Computed values

Compound	Symmetry	Case	Functional	Remark	γ_surf [J m⁻²]
Mg2Si	Fm-3m	(111) surface, 18.3 Å film	GGA-PBE	doubtful: it includes the strain energy of another functional's geometry	0.61
Si2CGe	Pmn21	(100) surface, 10.1 Å film	r²SCAN	doubtful: it includes the strain energy of another functional's geometry	1.07
In3PAsSb	Imm2	(100) slab, 8.7 Å thick film	r²SCAN	-	0.52
FePd	P63/mmc	(10-10) surface, 6.9 Å film	GGA-PBEsol	-	1.82
Sn2CGe	Pmn21	(100) slab, 3.9 Å thick film	DFT-LDA	doubtful: it includes the strain energy of another functional's geometry	0.83
AlGa5P6	Cm	(010) slab, 11.7 Å thick film	GGA-PBEsol	doubtful: it includes the strain energy of another functional's geometry	0.89
delta-WN	P-6m2	(11-20) surface, 5.7 Å film	GGA-PBEsol	-	2.04
Co2Cu	I4/mmm	(100) slab, 6.4 Å thick film	MEAM (force field)	-	1.86
SrLi4CTe	R3m	(11-20) slab, 6.4 Å thick film	PET-OMAD-S (machine-learned potential)	doubtful: the cells may differ in a second way, such as a distortion that only some of them made, so their differences needn't come from the stated change	0.49
Hf2CN	Pmmn	(010) slab, 4.5 Å thick film	GGA-PBEsol	-	2.01
TiW	Cmmm	(100) slab, 7.8 Å thick film	SevenNet-l3i5 (machine-learned potential)	-	2.82
Mn3Sn	P63/mmc	(0001) surface, 8.5 Å film	GGA-PBE	doubtful: it includes the strain energy of another functional's geometry	1.55
AlB2P3	Cmc21	(110) slab, 10.3 Å thick film	MACE-MPA-0 (machine-learned potential)	-	0.83
ZrGeTe4	Cmc21	(110) slab, 11.5 Å thick film	MACE-MPA-0 (machine-learned potential)	-	0.49
AlSc2N3	Immm	(001) surface, 4.6 Å film	PET-MAD-S 1.6 (machine-learned potential)	-	3.33
Sr2CuO2Br2	I4/mmm	(100) slab, 6.0 Å thick film	GGA-PBE	-	0.95